First-principles data

trigonal Zr<sub>2</sub>Pd<sub>3</sub>NiAl<sub>2</sub> (space group P3m1), (11-20) surface plane, 4.2 Å thick film / SOGGA (remark: doubtful: it includes the strain energy of another functional's geometry) / specific surface energy: 2.00 J/m2
monoclinic ordered InP<sub>0.5</sub>Sb<sub>0.5</sub> (space group P2<sub>1</sub>/m), (010) surface plane, 8.3 Å thick film / WC (remark: doubtful: it includes the strain energy of another functional's geometry) / specific surface energy: 0.53 J/m2
rhombohedral YScO<sub>2</sub> (space group R-3m), (10-10) surface plane, 10.2 Å thick film / HSE12s (remark: doubtful: it includes the strain energy of another functional's geometry) / specific surface energy: 1.14 J/m2
tetragonal CuZn<sub>2</sub>Al (space group I4/mmm), (100) surface plane, 7.5 Å thick film / r2SCAN+D4 / specific surface energy: 1.43 J/m2